Formula; Theory; Shear modulus [GPa]; Young's modulus [GPa]
wurtzite-stannite Cu2S4SnZn; r2SCAN meta-GGA; 32; 84